DFT results

compound & space group & method & bulk modulus B [GPa] \\
\hline
Y2PdNiAl4 & Amm2 & PBEsol & 97 \\
calcium magnesium silicide & F-43m & PET-MAD-S 1.6+D3(BJ) (machine-learned potential) & 50 \\
PtAu3Al8 & Pm-3m & HSE06 & 118 \\
LuHfB$_{4}$ & Pmmm & PBEsol & 225 \\